DFT results

r²SCAN+SOC run on Sn3Sc5 in P63/mcm, no. 193, neutral Sn vacancy defect, tin-rich, 32 atoms/cell finished: formation energy E_f = 3.59 eV
SevenNet-l3i5 (machine-learned potential) run on Al4Ga3P6As in R3m, no. 160, neutral Al on the Ga site (next to 1 As and 3 P), pure-element reservoirs, 42-atom supercell finished: formation energy E_f = -0.43 eV
PET-OMAD-S (machine-learned potential) run on AlInLa in P-6m2, no. 187, neutral Al on the In site, pure-element reservoirs, 36-atom supercell (remark: doubtful: the cell's symmetry or starting geometry may have kept it from a lower structure) finished: formation energy E_f = -0.08 eV
LDA run on Cu2Mg2Ba3Sb4 in P-3m1, no. 164, neutral Ba vacancy defect (9-fold site), pure-element reservoirs, 44-atom supercell (remark: doubtful: it includes the strain energy of another functional's geometry) finished: formation energy E_f = 4.60 eV
r²SCAN run on ScLuS2Br2, neutral Lu vacancy defect in a sheet, pure-element reservoirs, 36-atom supercell finished: formation energy E_f = 10.35 eV
r²SCAN run on MgB2C2 in Pnnm, no. 58, neutral B vacancy defect, pure-element reservoirs, 60-atom supercell finished: formation energy E_f = 4.80 eV
OFR2 run on Ga2AuPdSr in Cmme, no. 67, neutral Au on the Ga site (4-fold site), pure-element reservoirs, 30-atom supercell (remark: doubtful: it includes the strain energy of another functional's geometry) finished: formation energy E_f = 0.22 eV
PET-MAD-S 1.6 (machine-learned potential) run on Sn3PdBa in I4mm, no. 107, neutral Pd self-interstitial, pure-element reservoirs, 25-atom supercell finished: formation energy E_f = 0.03 eV
r²SCAN run on NbFr2SeBr5 in I4mm, no. 107, neutral Fr vacancy defect, pure-element reservoirs, 36-atom supercell finished: formation energy E_f = 5.01 eV
PBEsol+D3(BJ) run on Ga7N2P2As3 in P1, neutral P-on-N antisite (site 1 of 2), 28-atom cell, from the pure elements (remark: doubtful: it includes the strain energy of another functional's geometry) finished: formation energy E_f = -0.10 eV
LDA run on Zn3Hg3S2Se4 in P3m1, no. 156, neutral Hg on the Zn site (site 3 of 3), pure-element reservoirs, 48-atom supercell (remark: doubtful: it includes the strain energy of another functional's geometry) finished: formation energy E_f = 0.80 eV
PET-MAD-S 1.6+D3(BJ) (machine-learned potential) run on Ca2SnS4 in Ama2, neutral S vacancy (site 3 of 3), 28-atom cell, from the pure elements finished: formation energy E_f = 1.68 eV
r²SCAN+D3(BJ)-ATM run on AlGa2As3 in Cc, no. 9, neutral As vacancy defect (site 2 of 3), pure-element reservoirs, 48-atom supercell (remark: doubtful) finished: formation energy E_f = 3.79 eV
LDA run on In4P2AsSb in Cm, no. 8, neutral P on the Sb site (site 2 of 2), pure-element reservoirs, 32-atom supercell (remark: doubtful: it includes the strain energy of another functional's geometry) finished: formation energy E_f = -0.07 eV
HSE06 run on ZnCd7Se8 in Cm, no. 8, neutral Se vacancy defect (site 2 of 8), pure-element reservoirs, 32-atom supercell finished: formation energy E_f = 3.07 eV
r²SCAN+rVV10 run on HgTl2SiTe4 in I-42m, no. 121, neutral Si vacancy defect, pure-element reservoirs, 32-atom supercell finished: formation energy E_f = 2.21 eV